Relaxed structures from a DFT study of Al(CH3CH(CH2)CH3)3 adsorbed on Al-terminated RuAl(100) precovered with 1.9 CH3CH(CH2)CH3 per nm²

They can include metastable forms and reference structures, such as a clean host or a free molecule. Learned potentials proposed many of the starting structures, and made any amorphous part.

A slab (Al73C24H54Ru54), relaxed in rev-vdW-DF2 with the first 72 atoms held:
205
Lattice="12.6974 0 0 0 12.6974 0 0 0 30" pbc="T T F"
Al 0 0 6
Al 4.233 0 6
Al 8.465 0 6
Al 2.116 2.116 6
Al 6.349 2.116 6
Al 10.581 2.116 6
Al 0 4.233 6
Al 4.233 4.233 6
Al 8.465 4.233 6
Al 2.116 6.349 6
Al 6.349 6.349 6
Al 10.581 6.349 6
Al 0 8.465 6
Al 4.233 8.465 6
Al 8.465 8.465 6
Al 2.116 10.581 6
Al 6.349 10.581 6
Al 10.581 10.581 6
Ru 2.116 0 7.496
Ru 6.349 0 7.496
Ru 10.581 0 7.496
Ru 0 2.116 7.496
Ru 4.233 2.116 7.496
Ru 8.465 2.116 7.496
Ru 2.116 4.233 7.496
Ru 6.349 4.233 7.496
Ru 10.581 4.233 7.496
Ru 0 6.349 7.496
Ru 4.233 6.349 7.496
Ru 8.465 6.349 7.496
Ru 2.116 8.465 7.496
Ru 6.349 8.465 7.496
Ru 10.581 8.465 7.496
Ru 0 10.581 7.496
Ru 4.233 10.581 7.496
Ru 8.465 10.581 7.496
Al 0 0 8.993
Al 4.233 0 8.993
Al 8.465 0 8.993
Al 2.116 2.116 8.993
Al 6.349 2.116 8.993
Al 10.581 2.116 8.993
Al 0 4.233 8.993
Al 4.233 4.233 8.993
Al 8.465 4.233 8.993
Al 2.116 6.349 8.993
Al 6.349 6.349 8.993
Al 10.581 6.349 8.993
Al 0 8.465 8.993
Al 4.233 8.465 8.993
Al 8.465 8.465 8.993
Al 2.116 10.581 8.993
Al 6.349 10.581 8.993
Al 10.581 10.581 8.993
Ru 2.116 0 10.489
Ru 6.349 0 10.489
Ru 10.581 0 10.489
Ru 0 2.116 10.489
Ru 4.233 2.116 10.489
Ru 8.465 2.116 10.489
Ru 2.116 4.233 10.489
Ru 6.349 4.233 10.489
Ru 10.581 4.233 10.489
Ru 0 6.349 10.489
Ru 4.233 6.349 10.489
Ru 8.465 6.349 10.489
Ru 2.116 8.465 10.489
Ru 6.349 8.465 10.489
Ru 10.581 8.465 10.489
Ru 0 10.581 10.489
Ru 4.233 10.581 10.489
Ru 8.465 10.581 10.489
Al 0.006 0.002 11.957
Al 4.229 0.001 11.96
Al 2.12 2.108 11.969
Al 6.351 2.118 11.973
Al 10.574 2.118 11.957
Al 0.003 4.226 11.953
Al 4.231 4.227 11.954
Al 8.462 4.237 11.962
Al 6.351 6.345 11.959
Al 10.578 6.349 11.95
Al 2.115 6.354 11.955
Al 4.238 8.471 11.96
Al 8.462 8.467 11.972
Al 12.693 8.469 11.959
Al 2.118 10.578 11.974
Al 6.343 10.585 11.969
Al 10.588 10.578 11.958
Al 8.461 12.694 11.958
Ru 6.345 0.027 13.519
Ru 10.582 0.001 13.5
Ru 4.26 2.116 13.532
Ru 8.437 2.121 13.544
Ru 12.693 2.12 13.545
Ru 2.112 4.232 13.539
Ru 6.349 4.205 13.53
Ru 10.584 4.227 13.516
Ru 4.228 6.348 13.502
Ru 12.696 6.344 13.507
Ru 8.463 6.378 13.525
Ru 2.114 8.488 13.537
Ru 6.377 8.467 13.54
Ru 10.555 8.466 13.523
Ru 0.035 10.581 13.536
Ru 4.205 10.585 13.532
Ru 8.464 10.552 13.533
Ru 2.117 12.663 13.535
Al 4.253 8.467 14.749
Al 10.605 10.582 14.75
Al 8.461 12.677 14.745
Al 4.236 -0.001 14.784
Al 2.139 2.088 14.757
Al 10.551 2.108 14.772
Al -0.001 4.241 14.79
Al 4.236 4.235 14.766
Al 8.467 4.258 14.768
Al 6.344 6.33 14.755
Al 2.112 6.372 14.766
Al 10.574 6.353 14.75
Al 12.678 8.458 14.756
Al 6.33 10.605 14.767
Al 12.694 12.693 14.77
Al 6.346 2.114 15.073
Al 8.467 8.476 15.078
Al 2.135 10.553 15.095
H 11.776 4.913 16.956
H 3.983 8.465 17.005
H 4.71 0.564 17.071
C 6.397 1.944 17.096
H 10.982 2.021 17.099
C 8.352 8.369 17.1
C 2.008 10.61 17.122
H 9.362 10.948 17.127
H 7.316 1.356 17.296
H 3.819 2.902 17.341
H 7.677 7.508 17.283
H 7.015 10.065 17.308
H 1.726 11.659 17.346
H 0.392 3.817 17.447
H 1.24 6.118 17.412
H 1.114 10.01 17.404
H 9.335 8.063 17.515
H 6.579 2.936 17.556
H 11.771 7.321 17.656
C 5.207 1.273 17.794
C 12.427 4.63 17.82
H 4.069 10.787 17.764
H 0.631 1.278 17.869
C 7.839 9.578 17.892
C 3.503 8.729 17.971
H 9.567 1.714 18.13
H 2.597 8.108 18.051
C 3.163 10.217 18.058
C 8.937 10.621 18.093
H 11.276 12.535 18.131
C 10.652 1.919 18.162
C 4.141 2.291 18.203
C 0.562 5.838 18.255
H 8.658 4.524 18.354
C 12.38 7.056 18.539
H 3.247 1.801 18.623
H 8.564 11.52 18.611
H 9.761 10.198 18.694
H 6.319 12.316 18.673
C 11.41 0.728 18.779
H 0.287 7.938 18.805
H 4.213 8.421 18.754
C 0.213 1.02 18.858
C 5.631 0.417 18.992
H 4.546 2.98 18.965
Al 11.109 3.678 18.97
H 8.889 6.157 19.044
H 7.302 5.36 19.121
H 6.449 8.431 19.126
H 0.772 0.158 19.248
H 2.1 4.624 19.22
C 8.388 5.191 19.202
C 7.244 9.181 19.249
C 1.454 5.487 19.448
H 11.687 6.861 19.373
H 0.416 1.873 19.538
C 2.848 10.565 19.52
H 4.768 12.644 19.489
H 2.633 11.638 19.635
H 6.157 1.038 19.735
H 2.102 6.33 19.731
H 6.822 10.048 19.785
H 8.331 2.499 19.941
H 8.025 8.736 19.888
H 1.958 10.009 19.861
H 9.782 0.175 20.135
C 10.863 0.379 20.166
H 3.685 10.312 20.192
H 0.84 5.228 20.329
C 8.78 4.554 20.539
C 10.317 4.409 20.635
H 11.367 12.187 20.576
C 8.063 3.217 20.733
H 6.97 3.348 20.699
H 10.766 5.4 20.82
H 11.023 1.21 20.873
H 8.437 5.233 21.343
H 10.584 3.791 21.512
H 8.322 2.762 21.701

A slab (Al73C24H54Ru54), relaxed in rev-vdW-DF2 with the first 72 atoms held:
205
Lattice="12.6974 0 0 0 12.6974 0 0 0 30" pbc="T T F"
Al 0 0 6
Al 4.233 0 6
Al 8.465 0 6
Al 2.116 2.116 6
Al 6.349 2.116 6
Al 10.581 2.116 6
Al 0 4.233 6
Al 4.233 4.233 6
Al 8.465 4.233 6
Al 2.116 6.349 6
Al 6.349 6.349 6
Al 10.581 6.349 6
Al 0 8.465 6
Al 4.233 8.465 6
Al 8.465 8.465 6
Al 2.116 10.581 6
Al 6.349 10.581 6
Al 10.581 10.581 6
Ru 2.116 0 7.496
Ru 6.349 0 7.496
Ru 10.581 0 7.496
Ru 0 2.116 7.496
Ru 4.233 2.116 7.496
Ru 8.465 2.116 7.496
Ru 2.116 4.233 7.496
Ru 6.349 4.233 7.496
Ru 10.581 4.233 7.496
Ru 0 6.349 7.496
Ru 4.233 6.349 7.496
Ru 8.465 6.349 7.496
Ru 2.116 8.465 7.496
Ru 6.349 8.465 7.496
Ru 10.581 8.465 7.496
Ru 0 10.581 7.496
Ru 4.233 10.581 7.496
Ru 8.465 10.581 7.496
Al 0 0 8.993
Al 4.233 0 8.993
Al 8.465 0 8.993
Al 2.116 2.116 8.993
Al 6.349 2.116 8.993
Al 10.581 2.116 8.993
Al 0 4.233 8.993
Al 4.233 4.233 8.993
Al 8.465 4.233 8.993
Al 2.116 6.349 8.993
Al 6.349 6.349 8.993
Al 10.581 6.349 8.993
Al 0 8.465 8.993
Al 4.233 8.465 8.993
Al 8.465 8.465 8.993
Al 2.116 10.581 8.993
Al 6.349 10.581 8.993
Al 10.581 10.581 8.993
Ru 2.116 0 10.489
Ru 6.349 0 10.489
Ru 10.581 0 10.489
Ru 0 2.116 10.489
Ru 4.233 2.116 10.489
Ru 8.465 2.116 10.489
Ru 2.116 4.233 10.489
Ru 6.349 4.233 10.489
Ru 10.581 4.233 10.489
Ru 0 6.349 10.489
Ru 4.233 6.349 10.489
Ru 8.465 6.349 10.489
Ru 2.116 8.465 10.489
Ru 6.349 8.465 10.489
Ru 10.581 8.465 10.489
Ru 0 10.581 10.489
Ru 4.233 10.581 10.489
Ru 8.465 10.581 10.489
Al 2.116 2.117 11.958
Al 6.354 2.11 11.959
Al 10.576 2.12 11.951
Al 0 4.236 11.955
Al 4.232 4.236 11.954
Al 8.464 4.232 11.959
Al 10.587 6.342 11.955
Al 2.114 6.353 11.979
Al 6.343 6.35 11.963
Al 0.007 8.468 11.955
Al 4.229 8.468 11.959
Al 8.461 8.469 11.952
Al 2.122 10.575 11.991
Al 6.345 10.585 11.981
Al 10.58 10.585 11.96
Al 0.003 12.692 11.954
Al 4.233 12.69 11.956
Al 8.462 12.696 11.96
Ru 10.58 0 13.515
Ru 4.233 2.118 13.497
Ru 8.465 2.119 13.533
Ru 12.695 2.114 13.5
Ru 6.354 4.231 13.543
Ru 10.572 4.233 13.542
Ru 2.115 4.257 13.547
Ru 0.032 6.349 13.527
Ru 4.198 6.346 13.521
Ru 8.465 6.345 13.533
Ru 2.116 8.466 13.531
Ru 6.351 8.494 13.51
Ru 10.578 8.467 13.492
Ru 0.027 10.587 13.537
Ru 4.234 10.58 13.533
Ru 2.113 12.67 13.535
Ru 6.352 12.666 13.534
Ru 8.44 10.585 13.552
Al 2.115 2.112 14.744
Al 6.317 6.38 14.747
Al 0.003 0.004 14.783
Al 8.464 0.004 14.791
Al 6.34 2.087 14.767
Al 10.589 2.108 14.764
Al 4.234 4.231 14.766
Al 8.456 4.231 14.819
Al 12.695 4.233 14.764
Al 10.612 6.362 14.754
Al 4.231 8.467 14.753
Al 8.462 8.46 14.762
Al 12.695 8.467 14.752
Al 10.588 10.578 14.754
Al 4.232 12.695 14.752
Al 2.115 6.364 15.08
Al 2.145 10.565 15.071
Al 6.33 10.571 15.076
H 8.509 5.296 16.825
H 8.803 3.507 16.977
C 2.07 6.5 17.104
C 1.957 10.499 17.094
C 6.237 10.634 17.103
H 3.375 4.097 17.242
H 8.922 9.959 17.211
H 0.773 12.32 17.184
H 3.194 0.284 17.266
H 4.229 6.499 17.32
H 1.771 7.549 17.295
H 1.222 9.686 17.264
H 5.276 11.14 17.321
H 7.748 12.19 17.255
H 12.028 3.477 17.49
H 6.379 4.442 17.489
C 8.546 4.435 17.529
H 1.233 5.885 17.493
H 6.115 9.604 17.5
H 2.898 10.14 17.556
H 11.345 6.907 17.68
C 1.48 11.748 17.846
H 10.003 1.911 17.927
H 0.448 2.157 17.875
C 3.34 6.19 17.916
C 7.36 11.339 17.877
H 7.106 2.119 18.034
H 9.654 7.308 17.956
C 8.539 10.403 18.146
C 7.186 4.289 18.236
C 3.456 4.687 18.176
C 2.643 12.685 18.177
H 11.143 0.603 18.315
C 12.562 2.974 18.328
C 10.546 6.872 18.453
H 9.376 10.925 18.64
H 2.305 0.91 18.676
C 10.596 1.459 18.742
H 4.401 4.414 18.667
Al 10.056 4.968 18.73
C 7.013 2.888 18.819
H 0.564 3.707 18.757
H 2.631 4.351 18.827
H 8.22 9.574 18.802
H 3.36 12.178 18.844
H 7.128 6.382 18.891
H 12.508 10.79 18.877
H 6.045 12.663 19.015
H 3.311 8.047 19.064
C 0.697 11.398 19.118
C 3.395 6.963 19.24
C 6.864 11.949 19.193
H 6.027 2.768 19.294
C 7.038 5.367 19.314
H 0.402 7.578 19.315
H 10.955 8.819 19.293
C 11.558 2.473 19.366
H 9.883 1.068 19.485
H 7.781 2.674 19.581
C 10.953 7.766 19.639
H 0.362 12.299 19.659
H 7.669 12.476 19.734
H 6.072 5.303 19.834
H 4.336 6.78 19.784
H 1.33 10.806 19.8
H 2.562 6.665 19.896
H 6.475 11.154 19.851
C 10.83 3.669 20.02
H 12.132 1.937 20.149
H 7.817 5.253 20.096
C 12.367 7.45 20.124
H 8.918 7.886 20.441
H 12.44 6.407 20.479
H 10.038 3.3 20.698
H 11.544 4.213 20.664
C 9.941 7.664 20.782
H 12.661 8.109 20.956
H 9.942 6.646 21.213
H 10.182 8.363 21.598

A slab (Al73C24H54Ru54), relaxed in rev-vdW-DF2 with the first 72 atoms held:
205
Lattice="12.6974 0 0 0 12.6974 0 0 0 30" pbc="T T F"
Al 0 0 6
Al 4.233 0 6
Al 8.465 0 6
Al 2.116 2.116 6
Al 6.349 2.116 6
Al 10.581 2.116 6
Al 0 4.233 6
Al 4.233 4.233 6
Al 8.465 4.233 6
Al 2.116 6.349 6
Al 6.349 6.349 6
Al 10.581 6.349 6
Al 0 8.465 6
Al 4.233 8.465 6
Al 8.465 8.465 6
Al 2.116 10.581 6
Al 6.349 10.581 6
Al 10.581 10.581 6
Ru 2.116 0 7.496
Ru 6.349 0 7.496
Ru 10.581 0 7.496
Ru 0 2.116 7.496
Ru 4.233 2.116 7.496
Ru 8.465 2.116 7.496
Ru 2.116 4.233 7.496
Ru 6.349 4.233 7.496
Ru 10.581 4.233 7.496
Ru 0 6.349 7.496
Ru 4.233 6.349 7.496
Ru 8.465 6.349 7.496
Ru 2.116 8.465 7.496
Ru 6.349 8.465 7.496
Ru 10.581 8.465 7.496
Ru 0 10.581 7.496
Ru 4.233 10.581 7.496
Ru 8.465 10.581 7.496
Al 0 0 8.993
Al 4.233 0 8.993
Al 8.465 0 8.993
Al 2.116 2.116 8.993
Al 6.349 2.116 8.993
Al 10.581 2.116 8.993
Al 0 4.233 8.993
Al 4.233 4.233 8.993
Al 8.465 4.233 8.993
Al 2.116 6.349 8.993
Al 6.349 6.349 8.993
Al 10.581 6.349 8.993
Al 0 8.465 8.993
Al 4.233 8.465 8.993
Al 8.465 8.465 8.993
Al 2.116 10.581 8.993
Al 6.349 10.581 8.993
Al 10.581 10.581 8.993
Ru 2.116 0 10.489
Ru 6.349 0 10.489
Ru 10.581 0 10.489
Ru 0 2.116 10.489
Ru 4.233 2.116 10.489
Ru 8.465 2.116 10.489
Ru 2.116 4.233 10.489
Ru 6.349 4.233 10.489
Ru 10.581 4.233 10.489
Ru 0 6.349 10.489
Ru 4.233 6.349 10.489
Ru 8.465 6.349 10.489
Ru 2.116 8.465 10.489
Ru 6.349 8.465 10.489
Ru 10.581 8.465 10.489
Ru 0 10.581 10.489
Ru 4.233 10.581 10.489
Ru 8.465 10.581 10.489
Al 0.011 0.002 11.956
Al 4.229 0.001 11.974
Al 2.119 2.121 11.964
Al 6.348 2.113 11.953
Al 10.579 2.114 11.951
Al 0.003 4.234 11.953
Al 4.227 4.229 11.964
Al 8.466 4.239 11.958
Al 2.121 6.348 11.974
Al 10.585 6.35 11.958
Al 6.341 6.352 11.962
Al 4.237 8.467 11.969
Al 8.463 8.463 11.975
Al 12.693 8.462 11.956
Al 2.12 10.579 11.959
Al 6.352 10.581 11.958
Al 10.575 10.584 11.953
Al 8.459 12.688 11.966
Ru 10.581 0 13.526
Ru 0.003 2.117 13.507
Ru 4.229 2.088 13.527
Ru 8.468 2.121 13.531
Ru 6.353 4.232 13.509
Ru 10.576 4.228 13.516
Ru 2.111 4.259 13.542
Ru 0.031 6.345 13.519
Ru 4.2 6.35 13.545
Ru 8.467 6.367 13.541
Ru 2.114 8.44 13.53
Ru 6.374 8.464 13.524
Ru 10.554 8.471 13.517
Ru 8.468 10.548 13.548
Ru 0 10.585 13.502
Ru 4.233 10.608 13.52
Ru 6.323 12.695 13.526
Ru 2.145 0.003 13.554
Al 10.611 6.354 14.741
Al 0.018 0.001 14.76
Al 2.118 2.135 14.78
Al 6.345 2.114 14.754
Al 10.589 2.117 14.771
Al 4.235 4.209 14.761
Al 12.69 4.234 14.773
Al 8.46 4.26 14.797
Al 6.329 6.35 14.757
Al 4.249 8.49 14.767
Al 12.675 8.466 14.75
Al 2.121 10.556 14.755
Al 6.345 10.578 14.764
Al 10.587 10.578 14.775
Al 8.441 12.68 14.756
Al 2.118 6.362 15.077
Al 8.461 8.439 15.076
Al 4.237 12.689 15.082
H 8.396 3.46 16.928
C 4.4 0.104 17.099
H 9.075 5.126 17.099
C 1.999 6.547 17.092
H 3.405 8.209 17.078
C 8.637 8.238 17.087
H 2.007 11.39 17.136
H 9.601 7.7 17.215
H 5.133 0.92 17.271
H 4.652 6.021 17.335
H 0.986 6.958 17.279
H 6.638 10.106 17.329
H 2.518 1.132 17.447
H 8.851 1.364 17.422
H 7.86 7.536 17.449
H 9.15 10.306 17.424
H 4.899 11.887 17.481
H 1.995 5.542 17.557
H 6.113 3.05 17.704
C 8.628 4.275 17.651
H 6.807 5.438 17.677
H 8.702 12.312 17.703
H 11.44 1.11 17.777
H 12.051 4.847 17.76
C 3.047 7.418 17.795
C 3.155 0.368 17.957
C 8.638 9.487 17.978
C 2.324 11.795 18.116
H 11.205 12.067 18.07
C 8.725 0.595 18.205
C 4.266 6.593 18.195
C 7.206 9.939 18.265
C 7.338 4.737 18.353
C 11.207 0.359 18.559
H 1.277 3.425 18.617
C 6.391 3.573 18.636
H 5.083 7.224 18.583
H 2.92 11.014 18.616
H 7.74 0.756 18.669
H 1.634 8.803 18.724
H 1.41 11.963 18.707
Al 10.115 3.648 18.833
C 11.64 4.905 18.793
H 11.175 5.914 18.834
H 6.667 9.157 18.826
H 7.163 10.871 18.85
H 3.988 5.868 18.979
C 2.489 8.17 19.008
H 5.461 3.925 19.11
H 10.45 8.989 19.092
C 9.863 0.661 19.225
H 12.031 0.378 19.288
C 3.513 0.925 19.34
H 4.043 1.885 19.255
H 6.853 2.834 19.309
C 9.408 9.29 19.29
H 8.368 6.324 19.452
H 3.253 8.813 19.476
C 0.889 3.527 19.645
C 7.667 5.498 19.642
H 0.781 5.657 19.62
C 0.087 4.818 19.81
H 2.139 7.452 19.768
H 4.176 0.22 19.869
H 0.266 2.641 19.854
H 8.94 8.502 19.901
H 9.429 10.213 19.894
H 2.617 1.083 19.964
C 9.898 2.02 19.956
H 9.683 12.562 19.973
H 6.763 5.921 20.108
H 1.749 3.5 20.333
H 8.122 4.82 20.39
H 8.95 2.15 20.515
H 10.693 1.997 20.722
C 12.266 4.973 21.242
H 11.706 5.914 21.361
H 11.593 4.142 21.514
H 0.395 4.98 21.971

A slab (Al73C24H54Ru54), relaxed in rev-vdW-DF2 with the first 72 atoms held:
205
Lattice="12.6974 0 0 0 12.6974 0 0 0 30" pbc="T T F"
Al 0 0 6
Al 4.233 0 6
Al 8.465 0 6
Al 2.116 2.116 6
Al 6.349 2.116 6
Al 10.581 2.116 6
Al 0 4.233 6
Al 4.233 4.233 6
Al 8.465 4.233 6
Al 2.116 6.349 6
Al 6.349 6.349 6
Al 10.581 6.349 6
Al 0 8.465 6
Al 4.233 8.465 6
Al 8.465 8.465 6
Al 2.116 10.581 6
Al 6.349 10.581 6
Al 10.581 10.581 6
Ru 2.116 0 7.496
Ru 6.349 0 7.496
Ru 10.581 0 7.496
Ru 0 2.116 7.496
Ru 4.233 2.116 7.496
Ru 8.465 2.116 7.496
Ru 2.116 4.233 7.496
Ru 6.349 4.233 7.496
Ru 10.581 4.233 7.496
Ru 0 6.349 7.496
Ru 4.233 6.349 7.496
Ru 8.465 6.349 7.496
Ru 2.116 8.465 7.496
Ru 6.349 8.465 7.496
Ru 10.581 8.465 7.496
Ru 0 10.581 7.496
Ru 4.233 10.581 7.496
Ru 8.465 10.581 7.496
Al 0 0 8.993
Al 4.233 0 8.993
Al 8.465 0 8.993
Al 2.116 2.116 8.993
Al 6.349 2.116 8.993
Al 10.581 2.116 8.993
Al 0 4.233 8.993
Al 4.233 4.233 8.993
Al 8.465 4.233 8.993
Al 2.116 6.349 8.993
Al 6.349 6.349 8.993
Al 10.581 6.349 8.993
Al 0 8.465 8.993
Al 4.233 8.465 8.993
Al 8.465 8.465 8.993
Al 2.116 10.581 8.993
Al 6.349 10.581 8.993
Al 10.581 10.581 8.993
Ru 2.116 0 10.489
Ru 6.349 0 10.489
Ru 10.581 0 10.489
Ru 0 2.116 10.489
Ru 4.233 2.116 10.489
Ru 8.465 2.116 10.489
Ru 2.116 4.233 10.489
Ru 6.349 4.233 10.489
Ru 10.581 4.233 10.489
Ru 0 6.349 10.489
Ru 4.233 6.349 10.489
Ru 8.465 6.349 10.489
Ru 2.116 8.465 10.489
Ru 6.349 8.465 10.489
Ru 10.581 8.465 10.489
Ru 0 10.581 10.489
Ru 4.233 10.581 10.489
Ru 8.465 10.581 10.489
Al 4.227 0 11.956
Al 8.469 0.001 11.953
Al 2.121 2.115 11.973
Al 6.341 2.119 11.956
Al 10.584 2.118 11.968
Al 0 4.235 11.957
Al 4.231 4.23 11.955
Al 8.468 4.233 11.958
Al 2.111 6.343 11.963
Al 6.356 6.345 11.953
Al 10.58 6.358 11.982
Al 4.229 8.468 11.95
Al 8.475 8.464 11.956
Al 12.694 8.467 11.961
Al 2.111 10.59 11.969
Al 6.351 10.581 11.953
Al 10.583 10.573 11.983
Al 0.002 12.694 11.958
Ru 2.122 0.027 13.541
Ru 6.351 0 13.499
Ru 0.029 2.12 13.511
Ru 4.206 2.117 13.537
Ru 8.462 2.116 13.532
Ru 2.116 4.207 13.533
Ru 6.352 4.232 13.518
Ru 10.581 4.257 13.529
Ru 4.234 6.347 13.526
Ru 8.492 6.346 13.531
Ru 12.67 6.35 13.522
Ru 2.119 8.469 13.524
Ru 6.351 8.462 13.498
Ru 10.584 8.467 13.544
Ru 4.23 10.582 13.545
Ru 8.488 10.583 13.527
Ru 12.671 10.58 13.536
Ru 10.573 12.676 13.524
Al 12.691 0.006 14.747
Al 10.607 2.117 14.75
Al 4.242 0.008 14.772
Al 6.327 2.111 14.763
Al 4.236 4.228 14.768
Al 8.47 4.233 14.788
Al 12.692 4.231 14.768
Al 2.091 6.336 14.752
Al 6.373 6.349 14.759
Al 4.245 8.459 14.764
Al 8.471 8.464 14.756
Al 12.694 8.463 14.772
Al 2.086 10.604 14.786
Al 6.369 10.58 14.754
Al 8.459 12.695 14.782
Al 2.111 2.125 15.074
Al 10.579 6.366 15.058
Al 10.568 10.571 15.062
H 8.949 4.703 16.798
H 2.618 9.544 16.953
H 8.763 12.083 16.959
C 1.957 2.058 17.099
C 10.551 6.165 17.087
C 10.564 10.848 17.079
H 2.234 11.289 17.125
H 0.46 3.634 17.19
H 2.748 4.706 17.227
H 1.409 1.115 17.307
H 11.441 11.5 17.259
H 4.361 0.225 17.436
H 11.536 5.747 17.369
H 8.062 9.733 17.417
H 5.916 12.093 17.372
H 2.963 1.908 17.535
H 7.92 6.861 17.514
H 10.509 7.172 17.545
C 9.427 5.292 17.649
H 10.79 9.895 17.595
H 4.451 7.895 17.747
H 0.282 10.002 17.725
C 2.401 10.344 17.694
C 9.332 11.481 17.733
C 1.271 3.212 17.843
H 7.025 1.635 17.906
H 5.437 2.432 18.069
H 10.664 3.571 18.137
C 2.245 4.352 18.144
C 5.08 12.341 18.057
C 8.29 6.117 18.241
H 1.378 7.821 18.238
C 8.364 10.412 18.235
H 5.213 6.426 18.387
H 10.336 0.581 18.451
H 7.442 5.479 18.541
C 1.115 9.978 18.451
C 6.206 1.855 18.613
C 9.908 4.212 18.617
H 1.733 5.215 18.601
Al 4.134 10.688 18.617
C 4.694 7.352 18.681
H 7.452 10.849 18.67
H 3.03 4.013 18.842
C 9.686 12.477 18.84
H 12.528 1.976 18.931
H 9.079 3.569 18.956
C 1.155 8.562 19.025
H 8.852 9.796 19.01
C 0.59 2.748 19.137
H 8.641 6.667 19.129
H 6.478 8.464 19.094
H 0.763 12.032 19.12
C 5.602 0.563 19.178
H 3.739 7.066 19.15
H 8.788 0.251 19.274
H 6.612 2.502 19.408
H 10.374 4.673 19.503
H 0.183 8.294 19.471
C 0.807 11.012 19.536
C 5.547 8.199 19.629
H 6.404 0.023 19.717
H 3.644 1.373 19.69
H 0.098 3.581 19.665
H 10.232 11.968 19.651
H 1.337 2.307 19.818
H 1.924 8.464 19.808
C 4.842 9.512 20.044
H 12.54 10.807 20.026
C 4.495 0.881 20.188
H 1.586 11 20.32
H 6.462 6.452 20.591
H 3.991 9.251 20.705
H 5.534 10.1 20.676
H 4.114 12.661 20.674
C 5.936 7.379 20.864
H 4.85 1.548 20.989
H 5.034 7.101 21.434
H 6.589 7.958 21.534
